Calculated properties

rev-vdW-DF2 gives the reaction TaCp(NH)* + H* → Ta(NH)* + CpH* on N-terminated ε-TaN(10-11) (remark: the saddle has no imaginary mode on a rigid slab; the surface itself rearranges; the saddle is only one stage's, and another may be higher; DFT didn't follow the whole path; the saddle is mainly another motion than the bond's breaking) a Ta–C distance in the transition state, breaking bond of 3.42 Å, a C···H distance in the TS geometry (bond making) of 1.10 Å, a net charge on the adsorbate at the saddle point (Bader partitioning) of -0.23 e and a ZPVE correction to the forward barrier height of 0.07 eV.